DFT results

r²SCAN on HSE06 geometries predicts that Bi on Si's site in diamond cubic Si (space group Fd-3m) (charge 0, spin 1/2, about Td symmetry, nucleus: Si with 4 Si at 2.36 Å, 6.67 Å from the atom with the most spin, mean of 4 alike) (remark: the cell is far too small for this state) has a ∫(ρ↑ − ρ↓) dV over the atom's Voronoi cell of 0.004 electrons.
PBEsol on HSE06 geometries predicts that a vanadium atom occupying a Si lattice site next to a C vacancy in 4H-carborundum (4H polytype, charge -2, spin 1/2, on the hexagonal site of C and the quasi-cubic site of Si, about Cs symmetry, nucleus: Si with 3 C at 1.91 to 1.92 Å and 1 V at 2.49 Å, 2.49 Å from the atom with the most spin) has a ∫(ρ↑ − ρ↓) dV over the atom's Voronoi cell of -0.012 electrons.
hybrid DFT (HSE06) predicts that an Al atom occupying a Hf lattice site next to an Y atom occupying a Hf lattice site in monoclinic hafnium(IV) oxide (space group P2₁/c) (charge -1, spin 1/2, about C1 symmetry, nucleus: Hf with 7 O at 2.03 to 2.28 Å, 3.71 Å from the atom with the most spin) (remark: this charge is never the stable one) has a ∫(ρ↑ − ρ↓) dV over the atom's Voronoi cell of 0.000 electrons and a d-projected spin magnetization within the atom's PAW sphere of -0.001 electrons.
r²SCAN on HSE06 geometries gives a F atom occupying an O lattice site next to a N atom occupying an O lattice site in monoclinic zirconium(IV) oxide (space group P2₁/c) (charge -1, spin 1/2, on the O site with 4 Zr at a mean 2.21 Å and the O site with 3 Zr at a mean 2.09 Å, about C1 symmetry, nucleus: F with 3 Zr at 2.18 to 2.31 Å, part of the defect, 2.18 Å from the atom with the most spin) a ∫(ρ↑ − ρ↓) dV over the atom's Voronoi cell of 0.010 electrons.
DD-PBE0 on HSE06 geometries predicts that an Y atom occupying an Al lattice site next to an Al vacancy in 2H-aluminium nitride (charge 0, spin 3/2, about Cs symmetry, nucleus: Y with 5 N at 2.15 to 2.61 Å, part of the defect, 4.28 Å from the atom with the most spin) has a ∫(ρ↑ − ρ↓) dV over the atom's Voronoi cell of 0.001 electrons.
hybrid DFT (HSE06) gives a N atom occupying an O lattice site next to an Y vacancy in cubic yttrium sesquioxide (charge 0, spin 1, on the Y site with 6 O at a mean 2.28 Å, about C1 symmetry, nucleus: Y with 5 O at 2.18 to 2.31 Å and 1 N at 2.75 Å, 2.75 Å from the atom with the most spin) a ∫(ρ↑ − ρ↓) dV over the atom's Voronoi cell of 0.019 electrons, a s-orbital spin population in the atom's PAW sphere of 0.002 electrons, a spin-up minus spin-down p occupation in the atom's PAW sphere of 0.010 electrons, a d-projected spin magnetization within the atom's PAW sphere of 0.009 electrons and an atomic f spin population ρf (PAW sphere) of 0.002 electrons.